Calculated properties

| Crystal | Symmetry | Case | lab value | Theory | Result |
|---|---|---|---|---|---|
| GaInO3 II | - | (10-10) facet, 5.7 Å film | bulk GaInO3 (β-Ga2O3 type, C2/m): band gap = 3.3 eV (approximate) | HSE06@PBE | calculated direct gap Eg,dir 3.064 eV |
| ordered MoS0.5Se1.5 | P3m1 | As at the Se position (site 1 of 3), 1 in 12 | - | LDA | calculated maximum gap around the Fermi energy 0.416 eV; calculated energy separation between the highest filled and lowest empty states 0.000 eV |
| ordered W0.375Mo0.625 | C2/m | neutral antisite Mo on the W sublattice (next to 4 Mo and 4 W), 32-atom cell, Mo-rich | - | MACE-MPA-0 (machine-learned potential) | formation enthalpy 0.01 eV |
| AlInO3 | R3c | (11-20) facet, 5.2 Å film | - | GGA-PBE | average distance from each atom to its closest neighbor 1.931 Å; geometric slab thickness excluding atomic radii 4.380 Å; smallest interatomic separation 1.847 Å |